First-principles data

harmonic transition-state theory on optB88-vdW//rev-vdW-DF2 predicts that the reaction Ru(C6H6)(chd)* → Ru(cyclo[CCHCHCHCHCH])(chd)* + H* on Ru(0001) precovered with 7.5 O per nm² (1.59 nm² cell, chd: 1,3-cyclohexadiene) (remark: the same calculation in rev-vdW-DF2 missed its lab check on clean surfaces' barriers; the barrier may be too high, as the path starts above the reactants' lowest state; any barrier to entering the layer is left out; may be too fast, as any rise to the separated fragments isn't counted) has a log10 of the reactive uptake coefficient at 300 °C, excluding site blocking by the layer of -0.1.